Computed values

Within MS-B86bl, TaPtSe4 (P2/m) (remark: doubtful: it includes the strain energy of another functional's geometry) is found to have a configurational energy relative to the ordered P-3m1 structure containing 0% unlike pairs of 93.76 meV per atom.

Within DFT (LDA), N1 Pb1 Sc1 Ti1 (P-3m1) (ordered P-3m1 structure with 17% unlike-atom pairs) (remark: doubtful: it includes the strain energy of another functional's geometry) is found to have a configurational energy relative to the ordered P-3m1 structure containing 0% unlike pairs of 5.388 meV per atom.